RPBE ΔSCF on r²SCAN+rVV10 geometries run on Ru(0001)-(2×2) with 0.25 ML of O in hcp sites, C atom (in CH3; bonded to 3 H, and to Ru of the surface) of reacted Hf(MeCp)2Me(OMe) (split into C13H17HfO (on O) and CH3 (on Ru)), coverage 0.57 per nm² (remark: not checked against measurements; other products may be lower) finished: core-level C 1s binding-energy shift (relative to C bonded to 3 H and Hf in gaseous Hf(MeCp)2Me(OMe), after adding the adsorbate-free surface's work function) = -0.47 eV
HSE06 run on baddeleyite-type HfO2, (H_i + Ta_Hf) complex, net spin 1 μB at charge -1 and 2 μB at charge -2, in a metastable form at charge -1 (remark: the pair isn't bound at some charges; the host also self-traps holes; such energies were too low in their lab check) finished: vertical photoluminescence energy for hole capture at charge -2 = 4.44 eV
HSE06-D3(BJ)//r²SCAN+rVV10 run on α-cristobalite SiO2(101) with 4.9 single silanols per nm², reaction O-AlMeCl* + N2O → O-AlCl(OMe)* + N2 (oxidant's insertion; following O-H* + AlMe2Cl → O-AlMeCl* + CH4; the grafted Al is bonded to one O and one OH of the surface), 1.63 nm² cell (remark: not checked against measurements) finished: adsorption energy prior to reaction (negative values indicate binding) = -0.28 eV, energy of the separated products relative to the separated reactants = -3.43 eV, ΔE_rxn from separated reactants to products still adsorbed on the surface = -3.57 eV, energy of desorption of the volatile reaction product = 0.14 eV
r²SCAN ΔSCF run on 2H-MoS2, (H_i + V_Mo) complex, 2H polytype, at the measured lattice, charge -3, atom: Mo with 6 S at 2.35 to 2.41 Å, 3.2 Å from the defect (remark: such values missed their lab check, which had only other elements; an unsure alignment) finished: Mo 3d binding energy shift with respect to the pristine bulk = -1.46 eV, Mo 3d BE shift due to initial-state effects, relative to the perfect lattice = -1.37 eV
PBEsol on HSE06 geometries run on Si2N2O (Cmc21), Co_Si defect, charge -1, spin 2, about C1 symmetry, nucleus: Si with 1 O at 1.59 Å and 3 N at 1.73 to 1.74 Å, 3.16 Å from the atom with the most spin (remark: the isotropic part lacks core polarization) finished: ²⁹Si isotropic hyperfine coupling constant = -7.72 MHz, anisotropic ²⁹Si hyperfine constant b (A∥ = a + 2b) = -0.94 MHz
DD-RSH-CAM run on ferroelectric LiNbO3, Ni_Nb defect (remark: a further charge may be stable; a charge may not be stable; this method missed its lab check) finished: lowest stable defect charge state = -5 e
PBEsol on r²SCAN geometries run on an extra Re atom in amorphous Ta4N, relaxed from the largest voids, mean over sites (remark: the same calculation in r2SCAN missed its lab check; a learned potential made the glass; other atoms move most in some hops; single hops understate the barrier to diffusion) finished: energy barrier of the most facile single hop = 2.12 eV, E_sol at the TS of the minimum-barrier hop (vs. bulk Re) = 2.03 eV
B3LYP-D4/C-PCM run on the third transition state in the aqueous cleavage of the Ge-O bond of Ge(OH)3-OSiH3 (a cluster model of SiGe's oxide) by HF, 2 further explicit waters, etchant at 1 mol/L, associative path; at this point: Ge-O breaks finished: d(Ge–O) for the bond to the leaving group = 2.611 angstrom, imaginary frequency magnitude = 77 cm-1